Calculated properties

With r2SCAN+rVV10, we obtain for monoclinic Sc4Mn5RuSn2 (C2/m, monoclinic) a net moment of 1.42 μB/atom. Calculations on trigonal TiPt2Se4Te2 (P-3m1, trigonal) with DFT-LDA yield a net moment of 0.00 μB/atom. Measurements on unstrained Fe3Al (Fm-3m) find a saturation moment per atom of 1.3 μB. With HSE06 hybrid DFT, we obtain for Fe3Al (Fm-3m) (-1% biaxial strain in the (001) plane) a net moment of 2.12 μB/atom. With r2SCAN meta-GGA, we obtain for Li3CeBi2 (P-3m1) (+1.5% biaxial strain in the (10-10) plane) a net moment of 0.17 μB/atom. Calculations on TiCoNi (Imma) with DFT (PBEsol) yield a net moment of 0.04 μB/atom. With vdW-DF-cx, we obtain for orthorhombic Co5Si (Cmmm, orthorhombic) a net moment of 0.87 μB/atom. Calculations on trigonal BaFeAsO6 (P312, trigonal) (in the unit cell of BaRuAsO6) with PBEsol+U yield a net moment of 0.32 μB/atom. With r2SCAN meta-GGA, we obtain for trigonal TiMnTe4 (P-3m1, trigonal) (pressurized to 0.5 GPa) a net moment of 0.52 μB/atom. In experiments on unstrained VPt3 (Cu3Au type, Pm-3m), the saturation moment per atom is 0.0253 μB (atomically ordered). With DFT-LDA, we obtain for VPt3 (Pm-3m) (+3% uniaxial strain along [001]) a net moment of 0.31 μB/atom. With optB86b-vdW, we obtain for tetragonal Sr2MnO2Cl2 (I4/mmm, tetragonal) a net moment of 0.66 μB/atom. Experiment gives unstrained Fe3O4 (inverse spinel, Fd-3m) a saturation moment per atom of 0.586 μB (low temperature). Calculations on magnetite (Fe3O4) (Fd-3m, cubic) (-1.5% uniaxial deformation along [001]) with r2SCAN+rVV10 yield a net moment of 2.00 μB/atom. With r2SCAN meta-GGA, we obtain for Ba2MnTeO6 (Fm-3m) (-0.75% biaxial strain in the (001) plane) (remark: not the ground state) a net moment of 0.50 μB/atom. Calculations on YCr2SiP (I4mm) with DFT (PBEsol) (remark: not the ground state) yield a net moment of 0.37 μB/atom. Calculations on tetragonal CaCrMnP2 (I-4m2, tetragonal) (-3% biaxial strain parallel to (100)) with DFT (PBEsol) yield a net moment of 0.59 μB/atom. With DFT (PBEsol), we obtain for cubic NbIrTiAl (F-43m, cubic) (in the unit cell of NbIrCuAl) a net moment of 0.47 μB/atom. Calculations on AuCrS2 (R-3m) (+2% biaxial strain in the (10-10) plane, other dimensions held) with WC yield a net moment of 0.00 μB/atom. With HSE12s, we obtain for MnPbSeTe (Pmn21) (remark: not the ground state) a net moment of 1.25 μB/atom. With PBEsol+U, we obtain for tetragonal TbSBr (P4/nmm, tetragonal) a net moment of 2.00 μB/atom. With optB88-vdW, we obtain for tetragonal Fe3Co4Ga (P4/mmm, tetragonal) a net moment of 1.76 μB/atom. Calculations on monoclinic Ca2MnNi2 (C2/m, monoclinic) with DFT-LDA yield a net moment of 0.00 μB/atom. Calculations on orthorhombic CuGeO3 (Pmma, orthorhombic) (-0.5% biaxial strain parallel to (001)) with PBEsol+SOC (remark: not the ground state) yield a net moment of 0.20 μB/atom. Calculations on tetragonal Ti3Mn2Fe (P4/mmm, tetragonal) (+3% biaxial strain parallel to (001)) with r2SCAN meta-GGA (remark: doubtful) yield a net moment of 0.53 μB/atom. With HSE06 hybrid DFT, we obtain for rhombohedral EuOH (R-3m, rhombohedral) (under biaxial strain of -4.5% in the (0001) plane, other dimensions fixed) a net moment of 2.00 μB/atom. With rev-vdW-DF2, we obtain for VHg2 (I4/mmm) a net moment of 0.00 μB/atom.